fluorinated anatase TiO2(001), with 4.7 terminal F per nm², recoil ejection of F from the surface, kick along the outward normal to the F atom, which has 1 F-Ti bond to the surface and is outermost, 1.28 nm² cell at 0 K, one trajectory after a recoil of 7.188 eV / r²SCAN molecular dynamics / site-projected magnetic moment of the F (atomic spheres) at 6.54 fs 0.00 μ_B / site-projected magnetic moment of the F (atomic spheres) at 14.17 fs 0.00 μ_B / site-projected magnetic moment of the F (atomic spheres) at 23.44 fs 0.00 μ_B / site-projected magnetic moment of the F (atomic spheres) at 32.68 fs 0.30 μ_B / site-projected magnetic moment of the F (atomic spheres) at 47.93 fs 0.46 μ_B / site-projected magnetic moment of the F (atomic spheres) at 62.62 fs 0.54 μ_B
reconstructed bare monoclinic HfO2(001) with O then replaced by 2 F at 8.5 per nm², recoil ejection of F from the surface, F atom 2.54 Å below the topmost atom, with 3 F-Hf bonds to the surface, 16.88 eV recoil along the outward surface normal, 1.06 nm² cell, 0 K, single trajectory / r²SCAN molecular dynamics / site-projected magnetic moment of the F (atomic spheres) at 4.15 fs 0.00 μ_B / site-projected magnetic moment of the F (atomic spheres) at 8.45 fs 0.00 μ_B / site-projected magnetic moment of the F (atomic spheres) at 12.41 fs 0.00 μ_B / site-projected magnetic moment of the F (atomic spheres) at 18.17 fs 0.00 μ_B / site-projected magnetic moment of the F (atomic spheres) at 26.01 fs 0.00 μ_B / site-projected magnetic moment of the F (atomic spheres) at 34.91 fs 0.00 μ_B